First-principles data

| Crystal | Symmetry | Functional | Highest spin magnetic moment among all atomic sites [μB] |
|---|---|---|---|
| AlCoMn2 | F-43m | DFT (r2SCAN) | 3.621 |